Simulation summary

Compound; Symmetry; System; Functional; Result
quartz-type germanium(IV) oxide; -; Nb_{Ge}; r2SCAN meta-GGA; "distance between Nb and its nearest neighbor O in the +1 charge state 1.85 Å; off-center displacement of Nb (charge state +1) 0.06 Å; distance between Nb and its nearest neighbor O in the 0 charge state 1.92 Å; off-center displacement of Nb (charge state 0) 0.05 Å; distance between Nb and its nearest neighbor O in the -1 charge state 1.88 Å; off-center displacement of Nb (charge state -1) 0.13 Å"
MgZnO2; Pmc2_1, no. 26; Nb_{Zn}, ordered alloy; HSE06 hybrid DFT; "distance between Nb and its nearest neighbor O in the +3 charge state 1.85 Å; off-center displacement of Nb (charge state +3) 0.08 Å; distance between Nb and its nearest neighbor O in the +2 charge state 1.91 Å; off-center displacement of Nb (charge state +2) 0.24 Å; distance between Nb and its nearest neighbor O in the +1 charge state 2.02 Å; off-center displacement of Nb (charge state +1) 0.31 Å"